Calculated properties

Crystal	Symmetry	System	Method	Remark	Result
HfZr2N	No. 5	under uniaxial strain of -0.5% in the [100] direction	PBEsol	-	calculated band gap 0.0 eV
MoSe3	P6322	-	PBEsol	-	lowest q = 0 optical phonon frequency ν_opt (minus sign if imaginary) -69.29 cm-1
ZrNiZnAl	No. 164	-	r2SCAN+rVV10	-	average DOS within approximately ±0.2 eV of the Fermi level 0.446 states/eV per atom
L12 Ni3In	-	under uniaxial strain of -2.4% in the [001] direction	MACE-MPA-0 (machine-learned potential)	without LO-TO splitting	highest phonon wavenumber at q = 0 (without LO–TO splitting) 235 cm-1
CaWF6	No. 149	same cell size and shape as SrWF6	r2SCAN	without LO-TO splitting	highest phonon wavenumber at q = 0 (without LO–TO splitting) 605 cm-1
BaSrAg4Ge2Si2	No. 38	-	PBEsol	-	volume per atom 21 Å³ per atom
Pb3SeTe2	Immm	-	r2SCAN	without LO-TO splitting	highest phonon wavenumber at q = 0 (without LO–TO splitting) 115 cm-1
Pb2HgSeS2	No. 15	-	MACE-MPA-0 (machine-learned potential)	-	Voigt–Reuss–Hill shear modulus 13.70 GPa; Hill-averaged Young's modulus 34.57 GPa; νH 0.262; polycrystalline longitudinal sound velocity 2.379 km/s; polycrystalline shear wave velocity 1.352 km/s; elastic-constant Debye temperature TD 147.4 K
SnCoGe	No. 216	-	PET-OMAD-S (machine-learned potential)	-	polycrystalline longitudinal sound velocity 4.482 km/s; polycrystalline shear wave velocity 2.142 km/s; elastic-constant Debye temperature TD 280.1 K
CdI2-type SiS2	-	-	DD-r2SCANH	-	calculated band gap 2.5 eV
HfTi2GeO8	No. 65	same cell size and shape as HfSn2GeO8	HSE03	-	calculated smallest valence-to-conduction band gap at the same k-point 3.002 eV
Sr6Ag3Al2Sn	C2	-	MACE-MPA-0 (machine-learned potential)	-	E_f -0.3 eV/atom
CaIrSn	No. 129	-	r2SCAN	-	volume per atom 23 Å³ per atom
In4SeS3	No. 6	-	HSE06+D3(BJ)	-	volume per atom 26 Å³ per atom
V3In	Pm-3n	-	MS-PBEl	-	volume per atom 15 Å³ per atom
Cd3HgSTe3	P3m1	-0.5% uniaxial strain along [11-20]	r2SCAN	-	E_strained − E_unstrained 0.101 meV/atom; σ (uniaxial, tension positive) -0.198 GPa
TiFeCoGa	No. 216	-	PBEsol+DMFT	-	highest long-lived on-site d-electron moment in the paramagnetic (PM) phase 0.123 Bohr magnetons; largest unscreened (instantaneous) d-shell local moment 1.665 Bohr magnetons; quasiparticle mass enhancement 1/Z 1.437
Ni2VSi3	No. 115	-	PET-OMat-S (machine-learned potential)	-	Γ-point frequency of the computational cell's topmost phonon branch 370.4 cm-1
K2SnNbO6	No. 225	-	MACE-MPA-0 (machine-learned potential)	-	Voigt–Reuss–Hill shear modulus 71.71 GPa; Hill-averaged Young's modulus 179.8 GPa; elastic stiffness coefficient c11 245.5 GPa; elastic stiffness coefficient c12 59.65 GPa; elastic stiffness coefficient c44 60.23 GPa; νH 0.254
Fr2KYI6	No. 225	-	PBEsol	doubtful	directional harmonic mean hole mass ⟨1/mh*⟩⁻¹ 1.191 mₑ
K2SnWO6	No. 225	-	HSE06	-	calculated band gap 4.5 eV
AlB2-type ScB2	-	(0001) biaxial strain, ε = +0.8%	HSE12s	-	average DOS within approximately ±0.2 eV of the Fermi level 0.224 states/eV per atom; Fermi-surface average of vF 7.315 10⁵ m/s; E_strained − E_unstrained 2.263 meV/atom; ⟨σ∥⟩ (tension positive) 4.498 GPa
Zn3Se2Te	No. 119	-	PBEsol	-	volume per atom 24 Å³ per atom
ZrCuNi3Ga	R3m	-	PBEsol	-	incompressibility 180 GPa
BaSrPdGa	No. 160	external pressure of 4 GPa	PBEsol	-	lowest q = 0 optical phonon frequency ν_opt (minus sign if imaginary) 70.26 cm-1
Ta2PtPd	No. 38	same cell size and shape as Zr2PtPd	BEEF-vdW	-	average DOS within approximately ±0.2 eV of the Fermi level 1.256 states/eV per atom; Fermi-surface average of vF 2.238 10⁵ m/s
FrBiF6	No. 148	-	PBEsol	doubtful	directional harmonic mean hole mass ⟨1/mh*⟩⁻¹ 3.720 mₑ
BaSr3Pd	No. 107	-	PBEsol	-	incompressibility 16 GPa
Cr3Si-type Nb3Si	-	(001) biaxial strain, ε = +1%	PBEsol	-	average DOS within approximately ±0.2 eV of the Fermi level 1.330 states/eV per atom; E_strained − E_unstrained 3.683 meV/atom; ⟨σ∥⟩ (tension positive) 3.562 GPa
BeCd2Zn3Te6	No. 156	-	PET-OMat-S (machine-learned potential)	-	elastic stiffness coefficient c44 15.61 GPa; νH 0.309; polycrystalline longitudinal sound velocity 3.414 km/s; polycrystalline shear wave velocity 1.794 km/s; elastic-constant Debye temperature TD 191.0 K
RbNaTeBr4Cl2	No. 5	-	HSE12	-	calculated band gap 3.7 eV
MgCd3Hg2S6	No. 156	under uniaxial strain of -0.8% in the [11-20] direction	HSE06	without LO-TO splitting	highest phonon wavenumber at q = 0 (without LO–TO splitting) 367 cm-1